Computed values

1. thermal atomic layer deposition of Ni on Ni(111) using NiCl2 and 1,3-cyclohexadiene, doses: 10 Pa for 2 s then 100 Pa for 10 s, with 5 s purges, chd: 1,3-cyclohexadiene: a mean-field microkinetic model on RPBE//rev-vdW-DF2 (worse than guessing on published processes) (remark: this model missed its lab check; growth may be false or begin too cold, as the functionals may put it too far downhill; no growth of Ni) net growth per cycle (GPC) of Ni at 100 °C 0.00 atoms/nm², net growth per cycle (GPC) of Ni at 200 °C 0.00 atoms/nm²